Computed values

compound & system & method & remark & result \\
\hline
an isolated pair of neutral Ge and Tc atoms & lowest electronic state found, head-on collision, by centre-of-mass energy & scalar-relativistic PBE0 & not checked against measurements & r_min(E = 1 eV) 1.763 Å; r_min(E = 3 eV) 1.695 Å; r_min(E = 10 eV) 1.552 Å; r_min(E = 30 eV) 1.353 Å; r_min(E = 100 eV) 1.091 Å; r_min(E = 300 eV) 0.848 Å \\
an isolated pair of neutral Ti and Te atoms & lowest electronic state found, head-on collision, by centre-of-mass energy & scalar-relativistic CCSD(T) & not checked against measurements; less sure, as one determinant describes the pair poorly & r_min(E = 30 eV) 1.437 Å \\
isolated neutral Si–Ar atom pair & lowest state found, head-on (180° c.m. scattering), c.m. energies & scalar-relativistic ωB97M-V & not checked against measurements & r_min(E = 1000 eV) 0.4273 Å; r_min(E = 3000 eV) 0.262 Å \\
isolated neutral K–Te atom pair & lowest state found, head-on (180° c.m. scattering), c.m. energies & scalar-relativistic PBE0 & not checked against measurements & r_min(E = 1000 eV) 0.603 Å; r_min(E = 3000 eV) 0.409 Å \\
isolated neutral Ga–Rh atom pair & lowest state found, head-on (180° c.m. scattering), c.m. energies & scalar-relativistic PBE0 & not checked against measurements & r_min(E = 1000 eV) 0.617 Å; r_min(E = 3000 eV) 0.4465 Å \\
an isolated pair of neutral Sn atoms & lowest electronic state found, head-on collision, by centre-of-mass energy & scalar-relativistic MP2 & not checked against measurements & r_min(E = 1 eV) 2.027 Å; r_min(E = 3 eV) 1.922 Å; r_min(E = 10 eV) 1.731 Å; r_min(E = 30 eV) 1.501 Å; r_min(E = 100 eV) 1.232 Å; r_min(E = 300 eV) 0.991 Å \\
isolated neutral Ar–Cs atom pair & lowest state found, head-on (180° c.m. scattering), c.m. energies & scalar-relativistic CCSD(T) & not checked against measurements & r_min(E = 1000 eV) 0.602 Å; r_min(E = 3000 eV) 0.4082 Å \\
isolated neutral Mg–Ga atom pair & lowest state found, head-on (180° c.m. scattering), c.m. energies & scalar-relativistic r2SCAN & not checked against measurements & r_min(E = 1 eV) 2.066 Å; r_min(E = 3 eV) 1.827 Å; r_min(E = 10 eV) 1.483 Å; r_min(E = 30 eV) 1.169 Å; r_min(E = 100 eV) 0.890 Å; r_min(E = 300 eV) 0.674 Å \\
isolated neutral B–Br atom pair & lowest state found, head-on (180° c.m. scattering), c.m. energies & scalar-relativistic CCSD(T) & not checked against measurements & r_min(E = 1 eV) 1.382 Å; r_min(E = 3 eV) 1.329 Å; r_min(E = 10 eV) 1.207 Å; r_min(E = 30 eV) 1.031 Å; r_min(E = 100 eV) 0.781 Å; r_min(E = 300 eV) 0.552 Å \\
isolated neutral V–Br atom pair & lowest state found, head-on (180° c.m. scattering), c.m. energies & scalar-relativistic Hartree-Fock & not checked against measurements & r_min(E = 1000 eV) 0.551 Å; r_min(E = 3000 eV) 0.3844 Å \\
isolated neutral Sc–Cr atom pair & lowest state found, head-on (180° c.m. scattering), c.m. energies & scalar-relativistic PBE0 & not checked against measurements & r_min(E = 1 eV) 1.714 Å; r_min(E = 3 eV) 1.540 Å; r_min(E = 10 eV) 1.348 Å; r_min(E = 30 eV) 1.143 Å; r_min(E = 100 eV) 0.901 Å; r_min(E = 300 eV) 0.692 Å \\
isolated neutral Te–Ta atom pair & lowest state found, head-on (180° c.m. scattering), c.m. energies & scalar-relativistic ωB97M-V & not checked against measurements & r_min(E = 300 eV) 0.996 Å; r_min(E = 1000 eV) 0.744 Å; r_min(E = 3000 eV) 0.549 Å \\
an isolated pair of neutral Sc and La atoms & lowest electronic state found, head-on collision, by centre-of-mass energy & scalar-relativistic PBE0 & not checked against measurements & r_min(E = 1000 eV) 0.609 Å; r_min(E = 3000 eV) 0.4283 Å \\
isolated neutral Ga–Sn atom pair & lowest state found, head-on (180° c.m. scattering), c.m. energies & scalar-relativistic LDA & not checked against measurements & r_min(E = 1000 eV) 0.637 Å; r_min(E = 3000 eV) 0.4584 Å \\
isolated neutral Ti–La atom pair & lowest state found, head-on (180° c.m. scattering), c.m. energies & scalar-relativistic r2SCAN & not checked against measurements & r_min(E = 300 eV) 0.858 Å; r_min(E = 1000 eV) 0.610 Å; r_min(E = 3000 eV) 0.4337 Å \\
isolated neutral Na–P atom pair & lowest state found, head-on (180° c.m. scattering), c.m. energies & scalar-relativistic LDA & not checked against measurements & r_min(E = 1 eV) 1.865 Å; r_min(E = 3 eV) 1.702 Å; r_min(E = 10 eV) 1.373 Å; r_min(E = 30 eV) 1.063 Å; r_min(E = 100 eV) 0.789 Å; r_min(E = 300 eV) 0.584 Å \\
isolated neutral Li–Be atom pair & lowest state found, head-on (180° c.m. scattering), c.m. energies & scalar-relativistic LDA & not checked against measurements & r_min(E = 1000 eV) 0.1049 Å \\
isolated neutral O–K atom pair & lowest state found, head-on (180° c.m. scattering), c.m. energies & scalar-relativistic r2SCAN & not checked against measurements & r_min(E = 1000 eV) 0.3496 Å; r_min(E = 3000 eV) 0.2139 Å \\
isolated neutral P–Rb atom pair & lowest state found, head-on (180° c.m. scattering), c.m. energies & scalar-relativistic Hartree-Fock & not checked against measurements & r_min(E = 1 eV) 2.449 Å; r_min(E = 3 eV) 2.166 Å; r_min(E = 10 eV) 1.688 Å; r_min(E = 30 eV) 1.364 Å; r_min(E = 100 eV) 1.053 Å; r_min(E = 300 eV) 0.763 Å \\
isolated neutral Te–Pb atom pair & lowest state found, head-on (180° c.m. scattering), c.m. energies & scalar-relativistic Hartree-Fock & not checked against measurements; lacks spin-orbit coupling, which matters here & r_min(E = 1 eV) 2.151 Å; r_min(E = 3 eV) 2.049 Å; r_min(E = 10 eV) 1.853 Å; r_min(E = 30 eV) 1.607 Å; r_min(E = 100 eV) 1.311 Å \\
an isolated pair of neutral Cu and I atoms & lowest electronic state found, head-on collision, by centre-of-mass energy & scalar-relativistic PBE0 & not checked against measurements & r_min(E = 1000 eV) 0.636 Å; r_min(E = 3000 eV) 0.4565 Å \\
isolated neutral Ge–Nb atom pair & lowest state found, head-on (180° c.m. scattering), c.m. energies & scalar-relativistic Hartree-Fock & not checked against measurements & r_min(E = 1000 eV) 0.616 Å; r_min(E = 3000 eV) 0.4388 Å \\
isolated neutral H–Ir atom pair & lowest state found, head-on (180° c.m. scattering), c.m. energies & scalar-relativistic CCSD(T) & not checked against measurements & r_min(E = 300 eV) 0.373 Å; r_min(E = 1000 eV) 0.2243 Å; r_min(E = 3000 eV) 0.1307 Å \\
an isolated pair of neutral Rh and Os atoms & lowest electronic state found, head-on collision, by centre-of-mass energy & scalar-relativistic LDA & not checked against measurements & r_min(E = 300 eV) 0.952 Å; r_min(E = 1000 eV) 0.727 Å; r_min(E = 3000 eV) 0.535 Å \\
isolated neutral Ar–Bi atom pair & lowest state found, head-on (180° c.m. scattering), c.m. energies & scalar-relativistic r2SCAN & not checked against measurements; lacks spin-orbit coupling, which matters here & r_min(E = 1 eV) 2.683 Å; r_min(E = 3 eV) 2.241 Å; r_min(E = 10 eV) 1.824 Å; r_min(E = 30 eV) 1.509 Å; r_min(E = 100 eV) 1.176 Å \\
isolated neutral Co–Y atom pair & lowest state found, head-on (180° c.m. scattering), c.m. energies & scalar-relativistic MP2 & not checked against measurements; far from CCSD(T), as second order isn't enough & r_min(E = 30 eV) 1.196 Å \\
isolated neutral Ti–In atom pair & lowest state found, head-on (180° c.m. scattering), c.m. energies & scalar-relativistic PBE0 & not checked against measurements & r_min(E = 1 eV) 2.089 Å; r_min(E = 3 eV) 1.943 Å; r_min(E = 10 eV) 1.690 Å; r_min(E = 30 eV) 1.407 Å; r_min(E = 100 eV) 1.100 Å; r_min(E = 300 eV) 0.836 Å \\
isolated neutral Kr–Ta atom pair & lowest state found, head-on (180° c.m. scattering), c.m. energies & scalar-relativistic PBE0 & not checked against measurements; lacks spin-orbit coupling, which matters here & r_min(E = 1 eV) 2.364 Å; r_min(E = 3 eV) 2.079 Å; r_min(E = 10 eV) 1.778 Å; r_min(E = 30 eV) 1.493 Å; r_min(E = 100 eV) 1.187 Å \\
isolated neutral Zn–Y atom pair & lowest state found, head-on (180° c.m. scattering), c.m. energies & scalar-relativistic ωB97M-V & not checked against measurements & r_min(E = 1 eV) 2.355 Å; r_min(E = 3 eV) 2.032 Å; r_min(E = 10 eV) 1.671 Å; r_min(E = 30 eV) 1.361 Å; r_min(E = 100 eV) 1.060 Å; r_min(E = 300 eV) 0.819 Å \\
isolated neutral Na–Ta atom pair & lowest state found, head-on (180° c.m. scattering), c.m. energies & scalar-relativistic MP2 & not checked against measurements; lacks spin-orbit coupling, which matters here; less sure, as one determinant describes the pair poorly & r_min(E = 1 eV) 2.199 Å; r_min(E = 3 eV) 1.910 Å; r_min(E = 10 eV) 1.557 Å \\
isolated neutral Mg–Ti atom pair & lowest state found, head-on (180° c.m. scattering), c.m. energies & scalar-relativistic MP2 & not checked against measurements & r_min(E = 1 eV) 2.340 Å; r_min(E = 3 eV) 1.948 Å; r_min(E = 10 eV) 1.506 Å; r_min(E = 30 eV) 1.201 Å; r_min(E = 100 eV) 0.906 Å; r_min(E = 300 eV) 0.627 Å \\
an isolated pair of neutral Co and Rb atoms & lowest electronic state found, head-on collision, by centre-of-mass energy & scalar-relativistic CCSD(T) & not checked against measurements & r_min(E = 1 eV) 2.046 Å; r_min(E = 3 eV) 1.808 Å; r_min(E = 10 eV) 1.515 Å; r_min(E = 30 eV) 1.269 Å; r_min(E = 100 eV) 1.011 Å; r_min(E = 300 eV) 0.800 Å \\